Simulation summary

We ran MEAM (force field) on PdNi2 (I4/mmm) and found that its shear modulus (Hill average) is 73.71 GPa, its Young's modulus (Hill average) is 195.4 GPa, its elastic constant C11 is 309.9 GPa, its elastic constant C12 is 108.0 GPa, its elastic constant C13 is 154.8 GPa and its elastic constant C33 is 230.8 GPa.

When a neutral Mg vacancy in MgZn2Te3 (Pmm2) (24-atom cell, from the pure elements) is calculated with r2SCAN+D3(BJ)-ATM (remark: doubtful: it includes the strain energy of another functional's geometry), the formation energy is 4.10 eV.